Q: What does PET-OMAD-S (machine-learned potential) give for ordered LiCl0.75Br0.25 (Cmmm)?
A: The volume is 17.2 Å³/atom.